Task: estimate the optB88-vdW//rev-vdW-DF2 result for the reaction Rh(CH2CHCHCH2)(Cp)* → Rh(Cp)* + CH2CHCHCH2* on Rh(211) precovered with 7.9 O per nm² (simulation cell of 1.78 nm² in the surface plane) (remark: the same calculation in rev-vdW-DF2 missed its lab check on clean surfaces' barriers; the surface itself rearranges; the layer rearranges into a higher form than its reference, and a lower one may exist; only an estimate, as no saddle converged; it binds differently on the clean surface).
Answer: change in transition-state energy from the clean surface, with both energies relative to the gas 2.06 eV